a cubic ZnS (100)/Ba4Sb2O (001) junction was studied in r²SCAN+rVV10, where its W_sep equals 1.44 J/m2, its shortest distance across the interface equals 2.53 Å and its interface dipole equals 0.796 eV.
a BaSe3 (100)/La2Zr2O7 (110) junction, lattice match 2 was studied in r²SCAN+rVV10, where its W_sep equals 0.462 J/m2, its shortest distance across the interface equals 2.31 Å and its interface dipole equals 1.37 eV.